Simulation summary

HSE06 on r²SCAN geometries run on amorphous gallium-zinc oxide (1:2 Ga:Zn), Ga atom (bonded to 4 O; 3.43 Å from the defect) at interstitial H (charge -1; as a hydroxyl; nearest metals Ga at 2.4 Å, Ga at 2.6 Å, Zn at 2.6 Å, Zn at 2.8 Å and Zn at 3.0 Å) (remark: such values missed their lab check; a learned potential made the glass; metals trap two of the electrons, and in HSE06 such forms are almost never as stable as charge +1) finished: ⁷¹Ga quadrupolar coupling constant C_Q = 19.6 MHz
r²SCAN+rVV10 run on S-adsorbed Al(100) (θ = 6.3 S/nm², initially adsorbate-free surface), reaction H2S(g) → S(surface) + H2(g), A = 1.27 nm² per surface cell (remark: this method missed its lab check; a rebuilt layer, which a real surface needn't reach) finished: average reaction energy from zero to this coverage = -1.88 eV
rev-vdW-DF2 run on N₂H₄(a) → NH₂NH(a) + H(a) on the Ru(0001) surface with a preadsorbed chlorine density of 5.9 atoms/nm², lateral cell area: 1.02 nm² (remark: this method missed its lab check on clean surfaces' barriers) finished: intrinsic activation energy of the surface step, from the adsorbed reactant = 1.19 eV, Ea,rev (from separately adsorbed products) = 1.21 eV, transition-state energy relative to that on the clean surface, both referenced to the gas phase = 0.23 eV
r²SCAN molecular dynamics run on (2×1) Si(100) dimer surface with OH–dimer–H units, OH consistently on the same side of the row, recoil ejection of Si from the surface, Si given momentum along the outward surface normal, 4 Si-Si bonds to the rest of the surface, Δz = 3.26 Å below the highest atom, 1.18 nm² cell, 0 K (remark: not checked against measurements) finished: estimated outward kinetic energy of the ejected Si atom after a recoil of 14.11 eV = 1.22 eV, estimated outward kinetic energy of the ejected Si atom after a recoil of 16.16 eV = 3.47 eV